B2GP-PLYP-D3(BJ)//ωB97X-D3(BJ) gives the gas-phase dissociative electron attachment e⁻ + MoO2ClBr → MoO2Br + Cl⁻ (remark: not checked against measurements) a 0 K thermochemical limit for the reaction of 0.86 eV.

r2SCAN+rVV10 predicts that the reaction HfCp(NMe2)3 → C11H22HfN3* + H* (by C-H scission; HfCp(NMe2)3 = (cyclopentadienyl)tris(dimethylamido)hafnium) at a full inhibitor layer of 2,2,6,6-tetramethyl-3,5-heptanedione (enol) (bound by Hthd → C11H19O2* + ½ H2; 1.3 per nm²), less one molecule per cell, on bare tungsten(110) (1.48 nm² periodic slab model) has a TS bond length of the reacting C–H pair of 1.48 Å, a TS bond length of the reacting H–W pair of 1.82 Å and a TS bond length of the reacting C–W pair of 2.43 Å.

harmonic transition-state theory on rev-vdW-DF2 predicts that the reaction CH2CC* → CHCC* + H* on Al-terminated RuAl(100) (remark: this method missed its lab check on barriers) has a decadic logarithm of the forward rate coefficient in s⁻¹ at 200 °C of 0.9, a decadic logarithm of the forward rate coefficient in s⁻¹ at 300 °C of 3.2, a decadic logarithm of the forward rate coefficient in s⁻¹ at 400 °C of 4.8 and a base-10 logarithm of the per-site reverse rate constant in s⁻¹ at 300 °C and unit coverages of 5.2.

scalar-relativistic r2SCAN gives an isolated neutral Mn–Ir atom pair (lowest electronic state found, classical scattering, repulsive part of the potential, Mn projectile on a stationary Ir target, lab-frame energy) (remark: not checked against measurements) a nuclear stopping cross section at 129 eV of 178 eV Å², a nuclear stopping cross section at 386 eV of 354 eV Å², a nuclear stopping cross section at 1286 eV of 692 eV Å² and a nuclear stopping cross section at 3857 eV of 1150 eV Å².

transition-state theory on HSE06-D3(BJ)//r2SCAN+rVV10 predicts that methoxo(methyl)bis(methylcyclopentadienyl)hafnium adsorbed on a full inhibitor layer of trimethoxy(propyl)silane (bound by Si(nPr)(OMe)3 + H* → SiC5H13O2* + CH4O; 2.5 per nm²) on amorphous HfO2 with 6.7 OH/nm² (cell footprint 1.19 nm², gas pressure set to 10 Pa) (remark: not checked against measurements; one patch of a glass that a learned potential made; with estimated vibrations) has a log10(equilibrium coverage) of the molecularly adsorbed species at 250 °C, as a fraction of sites and with reactions neglected of -7.6.

optB88-vdW//rev-vdW-DF2 gives Ru(acac)2* + H* → Ru(acac)* + Hacac* on Ru(10-15) (Hacac: acetylacetone (enol), acac: acetylacetonate) (remark: the same calculation in rev-vdW-DF2 missed its lab check; close to its periodic image, so may depend on the cell's size) an activation energy Ea (reference: reactants adsorbed separately) of 1.42 eV.

rev-vdW-DF2 predicts that SiI3CH3 adsorbed on Si-terminated tetragonal WSi2(112) has a change in zero-point energy upon adsorption of 0.01 eV, a net charge of the adsorbed species by Bader analysis of 0.03 e, a Δφ on adsorption at 1.24 nm² per adsorbate of -0.76 eV and an upper end of the adsorbate's harmonic vibrational spectrum of 3040 cm-1.

LAK on r2SCAN geometries gives a Zn atom (bonded to 4 O; 3.30 Å from the defect) at an O vacancy (charge 0; the missing O was bonded to 1 In and 3 Zn; nearest metals Zn at 1.6 Å, In at 1.7 Å, Zn at 1.8 Å, Zn at 2.8 Å and Zn at 3.3 Å) in amorphous-phase InGaZnO4 (remark: such values missed their lab check; a learned potential made the glass; includes a lasting rearrangement of the glass) a ⁶⁷Zn C_Q of 30.0 MHz.

ωB97M-V//ωB97X-D3(BJ) predicts that gaseous GaMe2(CH2tBu) (name: dimethyl(neopentyl)gallium) has an E(cation//cation) − E(cation//neutral) of -0.97 eV.

HSE06 gives the complex formed by substitutional In and the vacancy in silicon (M_tot = 1 μ_B at q = 0, M_tot = 2 μ_B at q = -1) (remark: it has rearranged away from the named sites; the spin is unsure; such values missed their lab check) a reorganization energy in charge state 0, from the optimized geometry of charge state -1 of 0.03 eV, a SHR in charge state 0, from the geometry of charge state -1 of 1.3, an effective phonon energy ħΩ in charge state 0, along the 0/-1 configuration coordinate of 24 meV, a reorganization energy in charge state -1, from the optimized geometry of charge state 0 of 0.04 eV, a SHR in charge state -1, from the geometry of charge state 0 of 1.4 and an effective phonon energy ħΩ in charge state -1, along the 0/-1 configuration coordinate of 25 meV.

PBE0-D3(BJ)/SMD//B3LYP-D4 predicts that the aqueous cleavage of the Zr-N bond of Zr(OH)3-NHZr(OH)3 (a cluster model of the oxidised surface of a nitride of Zr) by F⁻ (3 further explicit waters, etchant at 1 mol/L, a path on which the metal first binds the new group) (remark: this method missed its lab check; includes the metal's uptake of water; the metal may hold too few waters; forms with a further bridge, which can be much lower, were left out) has a ΔG(separated reactants → reactant complex) at 25 °C of -101.3 kJ mol⁻¹, a ΔG_TS1 relative to the sum of the isolated reactants (Zr–F bond making, T = 25 °C) of -80.1 kJ mol⁻¹, a ΔG(INT) relative to isolated reactants (bond unbroken, new metal-bound group other than H₂O, T = 25 °C) of -136.1 kJ mol⁻¹, a free energy of the second transition state (Zr–N bond breaking) relative to the isolated reactants at 25 °C of -85.8 kJ mol⁻¹ and a Gibbs free energy change from the separated reactants to the product complex at 25 °C of -172.7 kJ mol⁻¹.

PBEsol on HSE06 geometries gives the C interstitial in β-silicon nitride (charge 0, spin 1, about Cs symmetry, nucleus: Si with 4 N at 1.72 to 1.74 Å, 3.3 Å from the atom with the most spin, mean of 2 alike) a ∫(ρ↑ − ρ↓) dV over the atom's Voronoi cell of 0.002 electrons.

a collision-limit estimate on CCSD(T)//PBE0-D3(BJ) with Lindemann falloff predicts that the gas-phase reaction ZnF2 → ZnF + F (remark: not checked against measurements) has an upper bound on the rate constant as log10(k/s⁻¹), 300 °C, 100 Pa N2 of -34.5.

RPBE + defect scattering theory gives the B interstitial in molybdenum disilicide (I4/mmm) (remark: not checked against measurements; only the initial slope, as a whole at.% may add far less; may not be converged with the cell's size) a Tr(Δρ0)/(3c) (c → 0) of 102 μΩ cm per at.%.

DLPNO-CCSD(T)/CBS//B3LYP-D4 plus ωB97M-V/SMD solvation gives the aqueous cleavage of the Si-Si bond of SiH2(OH)-SiH2CH3 (a cluster model of carbon-doped silicon) by water (neat H₂O, direct path not via an adduct, 3 added explicit H₂O) (remark: this method missed its lab check; the change with temperature is unreliable) a log10 of the Eyring rate constant per bond (s⁻¹) in pure water at 80 °C of -9.2 and a log10 of the Eyring rate constant per bond (s⁻¹) in pure water at 160 °C of -6.5.

r2SCAN+rVV10 predicts that one Hf atom on free-standing monolayer 1H-MoS2 with a vacancy of one Mo and all its six S neighbours (remark: this method missed its lab check; may not be converged; the empty opening is metastable) has a saddle-point energy for permeation relative to the free atom of -8.67 eV, an energy relative to bulk Hf at the transition state for passing through of -1.99 eV and an energy change from an adatom on the pristine sheet to the transition state for crossing the sheet of -5.87 eV.